1. Mn2NiPtS4O16 (space group C2/m, no. 12): HSEsol (remark: doubtful: it includes the strain energy of another functional's geometry) energy of mixing from MnNiS2O8 and MnPtS2O8 in the P-3m1 structure 7.883 meV/atom